Calculated properties

Compound & Space group & Functional & Remark & Energy of mixing from TaSi2 and TaGe2 in the P6422 structure [meV/atom] \\
\hline
trigonal TaSiGe & P3_112 & AM05 & doubtful: it includes the strain energy of another functional's geometry & 23.60 \\